Within r2SCAN + T-matrix and Boltzmann transport, Fe on In's site in bixbyite In2O3 (Ia-3) (S6-symmetric In site, charge +1, 4 unpaired electrons, no free-carrier scattering, 1e20 defects/cm³) (remark: this method missed its lab check on dopants that give free carriers; the defect's scattering is probably a little low; leaves out scattering by the defect's spin or reorientation; the change in the bonds probably reaches beyond the atoms calculated) is found to have a phonon thermal conductivity at 200 K of 19.6 W m-1 K-1, a phonon thermal conductivity at 400 K of 8.95 W m-1 K-1 and a phonon thermal conductivity at 600 K of 6.05 W m-1 K-1. An interstitial Al atom in 4H-silicon carbide (P6₃mc) (4H polytype, charge +1, no free-carrier scattering, 1e20 defects/cm³, averaged over directions) was studied in PBEsol (partly with r2SCAN force constants) + T-matrix and Boltzmann transport (remark: the same calculation in r2SCAN missed its lab check on dopants that give free carriers; the defect's scattering is probably a little low; from a small supercell, whose images affect the defect strongly), where its phonon thermal conductivity at 200 K equals 303 W m-1 K-1, its phonon thermal conductivity at 400 K equals 128 W m-1 K-1 and its phonon thermal conductivity at 600 K equals 87.2 W m-1 K-1.